DFT results

[WC] SnPb (space group P4/mmm) (remark: doubtful: it includes the strain energy of another functional's geometry): ΔE_mix vs. Fm-3m Pb and Fm-3m Sn = 12.63 meV per atom